First-principles data

According to HSE06 at r²SCAN's lattice, the complex formed by C substituting for Al and Y substituting for Al in alpha-Al2O3 (charge +1, C1 symmetry, local vibrational mode: the highest of 3) (remark: its lab check passed, but had no case like this) has an ω_harm of 1470 cm-1.

At the rev-vdW-DF2 level, the band of the rock of NH2 bonded to Si (4 modes per cell) on (NH2 + H)/Si(100)-(2×1) with one pair on every dimer and all pairs oriented alike along the row (computational cell 1.2 nm² in area) shows an intensity-weighted average harmonic wavenumber of 847 cm-1.

At the HSE06 at r²SCAN's lattice level, the complex formed by C substituting for O and C substituting for Si in quartz (SiO2) (P3221) (charge +2, C1 symmetry, local vibrational mode: the 3rd highest of 4) (remark: its lab check passed, but had no case like this) shows an ω_harm of 1502 cm-1.

At the HSE06 at r²SCAN's lattice level, the complex formed by N substituting for O and Sr substituting for Hf in monoclinic HfO2 (P21/c) (charge +3, at a 3-fold site of O, C1 symmetry, local vibrational mode: the 2nd highest of 2, mainly a stretch of O-N) (remark: its lab check passed, but had no case like this) shows an ω_harm of 1323 cm-1.

At the r²SCAN+rVV10 level, the band of the scissor of NH2 bonded to Si (mixed with the antisymmetric deformation of CH3 bonded to N; one mode per cell) at the reacting site after the step N-H* + SiMe2(NMe2)2 → N-SiMe2(NMe2)* + HNMe2 on NH2/NH-terminated β-Si3N4(0001) (6.0 NH2 nm⁻², 6.0 NH nm⁻²) (computational cell 1.5 nm² in area) (remark: such values missed their lab check in r2SCAN+rVV10; the product may have lower forms) shows a harmonic vibrational wavenumber ν̃ of 1534 cm-1 and a harmonic frequency of the deuterated isotopologue (D replacing H) of 1151 cm-1.

According to r²SCAN, Si substituting for Ga in InGaZnO4 (P2/m) (Ga and Zn ordered in rows, charge +1, Cs symmetry, local vibrational mode: the 2nd highest of 4) (remark: its lab check passed, but had no case like this) has an ω_harm of 853 cm-1 and an ω_harm (defect ²⁸Si → ³⁰Si) of 840 cm-1.